DFT results

With PBE0-1/3, we obtain for Cd2Hg4TeS3Se2 in P1, triclinic (remark: doubtful: it includes the strain energy of another functional's geometry) an energy of mixing from CdHg2S2Se and CdHg2Te2Se in the Cmc21 structure of 10.12 meV/atom.
Calculations on CdHg2TeSSe in P21, monoclinic with DFT-HSE06 (remark: doubtful: it includes the strain energy of another functional's geometry) yield an energy of mixing from CdHg2S2Se and CdHg2Te2Se in the Cmc21 structure of 7.433 meV/atom.